Simulation summary

CeAuGe in P63mc, -2.4% biaxial strain in the (11-20) plane, other dimensions held by PET-OMat-S (machine-learned potential) -> energy relative to the unstrained cell 15.08 meV/atom, mean in-plane stress, positive in tension -4.715 GPa